{"formula": "Mo(PF3)4 adsorbed on Si-terminated hexagonal MoSi2(10-11)", "xc": "rev-vdW-DF2", "shortest bond from adsorbate Mo to surface Si [Å]": 2.57, "longest Mo-P bond length within the adsorbate [Å]": 2.42, "F-P bond length within the adsorbate [Å]": 1.58}
{"formula": "aqueous Si-Br bond hydrolysis in the halogen-etched Si model cluster SiH2(SiH3)-Br", "case": "3 further explicit waters, in pure water, associative path", "xc": "PBE0-D3(BJ)/SMD//B3LYP-D4", "remark": "this method missed its lab check", "Gibbs energy of the reactant complex relative to the separated reactants (25 °C) [kJ/mol]": 22.9, "Gibbs energy of the intermediate relative to the separated reactants (adduct, 25 °C) [kJ/mol]": 9.6, "Gibbs energy of the product complex relative to the separated reactants (25 °C) [kJ/mol]": -15.7}